{"compound": "the gas-phase reaction Zr(N(CH3)2)4 + cyclo[NHSiH2NHSiH2] → Zr(NHSiH2NHSiH2N(CH3)2)(N(CH3)2)3", "system": "second reactant: a molecular model of a silazane ring of two Si; surface modeled: silicon nitride", "method": "ωB97X-D3(BJ)", "reacting Zr-N bond length in reactant 1 [Å]": 2.05, "Mayer bond order of the reacting Zr-N bond in the first reactant": 0.90, "Hirshfeld charge of Zr in the first reactant [e]": 0.67}
{"compound": "gaseous Zr(NCO)(OMe)3", "system": "name: (isocyanato)trimethoxozirconium", "method": "ωB97X-D3(BJ)", "Zr–N distance [Å]": 2.086, "distance from central Zr to ligand O [Å]": 1.915, "angle N-Zr-O [degrees]": 109, "angle between two Zr–O bonds [degrees]": 110}
{"compound": "gaseous Zr(NEtMe)2⁻", "system": "doublet, anion of: bis(ethylmethylamido)zirconium", "method": "ωB97X-D3(BJ)", "distance from central Zr to ligand N [Å]": 2.073, "angle between two Zr–N bonds [degrees]": 131}
{"compound": "gaseous Zr(NEtMe)⁺", "system": "triplet, rearranged, cation of: (ethylmethylamido)zirconium", "method": "ωB97X-D3(BJ)", "Zr–N distance [Å]": 1.919}
{"compound": "gas-phase reaction Zr(N(CH3)2)4 + cyclo[CH2SiH2CH2SiH2] → Zr(CH2SiH2CH2SiH2N(CH3)2)(N(CH3)2)3", "system": "second reactant: a molecular model of a carbosilane ring of two Si; surface modeled: a low-k organosilicate", "method": "ωB97X-D3(BJ)", "reacting Zr-N bond length in reactant 1 [Å]": 2.05, "Mayer bond order of the reacting Zr-N bond in the first reactant": 0.90, "Hirshfeld charge of Zr in the first reactant [e]": 0.67, "internuclear distance of the reacting Si–C bond in the second reactant [Å]": 1.89, "Si–C Mayer bond order in the second reactant (reacting bond)": 1.03, "reaction-site Si charge in the second reactant from Hirshfeld population analysis [e]": 0.34}
{"compound": "intermediate in the aqueous cleavage of the Zr-N bond of ZrF3-NHZr(OH)3 (a cluster model of the oxidised surface of a nitride of Zr) by HF", "system": "3 further explicit waters, etchant at 1 mol/L, a path on which the metal first binds the new group; at this point: with the bond whole and a new group other than water on the metal", "method": "B3LYP-D4/C-PCM", "internuclear distance of the scissile Zr–N bond to the leaving group [Å]": 2.290, "Zr–O distance to the incoming group [Å]": 2.260, "angle between the newly formed bond and the leaving-group bond [degrees]": 93}
{"compound": "gaseous Zr(NH2)3⁺", "system": "singlet, cation of: triamidozirconium", "method": "ωB97X-D3(BJ)", "distance from central Zr to ligand N [Å]": 1.985, "angle between two Zr–N bonds [degrees]": 119}
{"compound": "gas-phase reaction Zr(N(CH3)2)4 + Si(NH2)4 → Zr(NHSi(NH2)3)(N(CH3)2)3 + HN(CH3)2", "system": "second reactant: a molecular model of an amino group; surface modeled: silicon nitride", "method": "ωB97X-D3(BJ)", "reacting Zr-N bond length in reactant 1 [Å]": 2.05, "Mayer bond order of the reacting Zr-N bond in the first reactant": 0.90, "Hirshfeld charge of Zr in the first reactant [e]": 0.67, "internuclear distance of the reacting H–N bond in the second reactant [Å]": 1.01, "H–N Mayer bond order in the second reactant (reacting bond)": 0.95}
{"compound": "gaseous Zr(NMe2)2(OH)⁻", "system": "singlet, anion of: bis(dimethylamido)(hydroxo)zirconium", "method": "ωB97X-D3(BJ)", "distance from central Zr to ligand N [Å]": 2.075, "Zr–O distance [Å]": 1.992, "angle between two Zr–N bonds [degrees]": 119, "angle N-Zr-O [degrees]": 119}
{"compound": "gaseous Zr(N(CH3)2)4", "method": "PBE0-D3(BJ)", "Zr–N distance, centre to ligand [Å]": 2.051, "intrinsic atomic orbital charge of the central Zr atom [e]": 1.39, "Bader charge of the central Zr atom [e]": 2.39}
{"compound": "gaseous Zr(NMe2)2(OH)2⁻", "system": "doublet, anion of: bis(dimethylamido)dihydroxozirconium", "method": "ωB97X-D3(BJ)", "remark": "the ion is at best metastable", "distance from central Zr to ligand N [Å]": 2.137, "distance from central Zr to ligand O [Å]": 2.044, "angle between two Zr–N bonds [degrees]": 94, "smallest angle between Zr–N and Zr–O bonds at the same Zr atom [degrees]": 93, "∠(N–Zr–O)_max [degrees]": 147, "angle between two Zr–O bonds [degrees]": 100}
{"compound": "second transition state in the aqueous cleavage of the Zr-N bond of Zr(OH)3-NH2 (a cluster model of the oxidised surface of a nitride of Zr) by H3PO4", "system": "3 further explicit waters, etchant at 1 mol/L, a path on which the metal first binds the new group; at this point: Zr-O forms", "method": "B3LYP-D4/C-PCM", "internuclear distance of the scissile Zr–N bond to the leaving group [Å]": 2.353, "magnitude of the unstable-mode frequency [cm⁻¹]": 143, "length of the forming Zr–O bond [Å]": 3.000, "angle of the bond being formed to the leaving-group bond [degrees]": 125}